amorphous form of InGaZnO<sub>4</sub>, O atom (bonded to 2 In and 1 Zn at 1.91 to 2.11 Å), defect-free quenched configuration #4; r²SCAN with semicore states (remark: such values missed their lab check; a learned potential made the glass); quadrupole coupling C_Q of ¹⁷O 3.35 MHz
amorphous mixed oxide of indium, gallium and zinc in the atomic proportions 1:1:4, O atom (neighbours Ga at 1.87 Å (which has 4 O), Zn at 1.92 Å (4 O), Zn at 2.05 Å (4 O), In at 2.27 Å (6 O); 3.22 Å from the defect) at interstitial H (charge -1; as H on metal; nearest metals Ga at 1.5 Å, In at 2.3 Å, Zn at 2.5 Å, Zn at 2.5 Å and Zn at 3.1 Å); r²SCAN (remark: such values missed their lab check; a learned potential made the glass; usually not the lowest form at this charge; includes a lasting rearrangement of the glass); quadrupole coupling C_Q of ¹⁷O 2.21 MHz; field-gradient asymmetry η 0.52